Calculated properties

Au6Cu5Pt (space group No. 71) was studied in r2SCAN, where its Pt 5d orbital occupancy per atom equals 9.3, its mean energy of the filled platinum 5d states measured from the Fermi level equals -2.68 eV, its Cu 3d orbital occupancy per atom equals 9.8, its mean energy of the filled copper 3d states measured from the Fermi level equals -2.44 eV, its Au 5d orbital occupancy per atom equals 9.7 and its mean energy of the filled gold 5d states measured from the Fermi level equals -4.73 eV.
Within r2SCAN+rVV10, Ta3WSe8 (space group Cm) is found to have a Ta 5d orbital occupancy per atom of 3.9, a W 5d orbital occupancy per atom of 5.0, a mean energy of the filled tungsten 5d states measured from the Fermi level of -2.73 eV, a Se 4p orbital occupancy per atom of 4.3 and a mean energy of the filled selenium 4p states measured from the Fermi level of -3.23 eV.
TmMoO4Br (space group P-1) was studied in r2SCAN, where its Br 4p orbital occupancy per atom equals 5.4 and its occupied Br 4p band center relative to the valence band maximum equals -1.32 eV.
Pt3B (space group No. 182) was studied in r2SCAN, where its Pt 5d orbital occupancy per atom equals 8.9, its mean energy of the filled platinum 5d states measured from the Fermi level equals -3.47 eV, its B 2p orbital occupancy per atom equals 2.5 and its mean energy of the filled boron 2p states measured from the Fermi level equals -5.76 eV.
ZnCuYSi2 (space group No. 119) was studied in r2SCAN, where its Y 4d orbital occupancy per atom equals 2.4, its mean energy of the filled yttrium 4d states measured from the Fermi level equals -3.45 eV, its Cu 3d orbital occupancy per atom equals 9.7, its mean energy of the filled copper 3d states measured from the Fermi level equals -4.34 eV, its Zn 3d orbital occupancy per atom equals 9.9 and its mean energy of the filled zinc 3d states measured from the Fermi level equals -8.65 eV.
Within r2SCAN+rVV10, NpPdTlTe3 (space group No. 11) is found to have a Tl 6s orbital occupancy per atom of 1.9, a mean energy of the filled thallium 6s states measured from the Fermi level of -4.96 eV, a Tl 6p orbital occupancy per atom of 1.1, a Pd 4d orbital occupancy per atom of 9.3, a mean energy of the filled palladium 4d states measured from the Fermi level of -2.87 eV and a Np 6d orbital occupancy per atom of 2.4.
Within r2SCAN, Pd14SnSb (space group P4/mmm) is found to have a Sb 5s orbital occupancy per atom of 1.5, a mean energy of the filled antimony 5s states measured from the Fermi level of -10.32 eV, a Sb 5p orbital occupancy per atom of 3.0 and a mean energy of the filled antimony 5p states measured from the Fermi level of -4.94 eV.
C22H30O6S2 (space group No. 2) was studied in r2SCAN+rVV10, where its C 2p orbital occupancy per atom equals 2.9, its occupied C 2p band center relative to the valence band maximum equals -4.87 eV, its H 1s orbital occupancy per atom equals 0.7, its occupied H 1s band center relative to the valence band maximum equals -5.09 eV, its O 2p orbital occupancy per atom equals 4.6 and its occupied O 2p band center relative to the valence band maximum equals -4.19 eV.
Cu3Mn2Sc4C3 (space group No. 15) was studied in r2SCAN, where its Sc 3d orbital occupancy per atom equals 1.8, its mean energy of the filled scandium 3d states measured from the Fermi level equals -2.28 eV, its Mn 3d orbital occupancy per atom equals 5.6, its mean energy of the filled manganese 3d states measured from the Fermi level equals -2.72 eV, its Cu 3d orbital occupancy per atom equals 9.8 and its mean energy of the filled copper 3d states measured from the Fermi level equals -3.02 eV.
Within r2SCAN, AuAg5Ba8 (space group No. 82) is found to have a Ba 5p orbital occupancy per atom of 6.0, a mean energy of the filled barium 5p states measured from the Fermi level of -14.58 eV, an Ag 4d orbital occupancy per atom of 9.9, a mean energy of the filled silver 4d states measured from the Fermi level of -5.06 eV, an Au 5d orbital occupancy per atom of 9.9 and a mean energy of the filled gold 5d states measured from the Fermi level of -4.66 eV.
Ta10Ga6B (space group P-31m) was studied in r2SCAN, where its B 2p orbital occupancy per atom equals 2.6 and its mean energy of the filled boron 2p states measured from the Fermi level equals -3.06 eV.
Within r2SCAN, Zn7Ti6 (space group No. 166) is found to have a Ti 3d orbital occupancy per atom of 3.1, a mean energy of the filled titanium 3d states measured from the Fermi level of -1.11 eV, a Zn 3d orbital occupancy per atom of 9.9 and a mean energy of the filled zinc 3d states measured from the Fermi level of -7.40 eV.